gaseous InH2(OH)⁺, doublet, cation of: dihydrido(hydroxo)indium by ωB97X-D3(BJ) → E_ZPE 0.631 eV, lowest harmonic vibrational wavenumber 226 1/cm, harmonic wavenumber of the highest-frequency mode 3678 1/cm